First-principles data

Crystal	Symmetry	Functional	Bulk modulus [GPa]
CaY$_{2}$Te$_{3}$	P-3m1	r²SCAN+rVV10	57